DFT results

| crystal | symmetry | method | remark | electron effective mass m* [m_e] |
|---|---|---|---|---|
| Zr2SnSSe5 | No. 156 | r2SCAN+D3(BJ) | - | 0.46 |
| ordered ZnSe0.5Te0.5 | No. 156 | GAM | - | 0.08 |
| Ba2Y2Ag2S4TeSe | Amm2 | DFT-PBEsol | - | 0.86 |
| La4S2TeSeH4 | C2/m | DFT-HSE06 | - | 0.33 |
| LiAg3ZrSe4 | No. 215 | DFT-PBEsol | - | 0.25 |
| KYSeS | No. 12 | DFT (LDA) | doubtful | 0.61 |
| CaCdF2Cl2 | P2/m | OFR2 | - | 0.50 |
| TiIrBi | No. 216 | DFT-r2SCAN | - | 0.20 |